{"formula": "Sn₂InAg", "sg": "P4/mmm, no. 123", "xc": "PET-MAD-S 1.6 (machine-learned potential)", "V/N [Å³ per atom]": 24.0}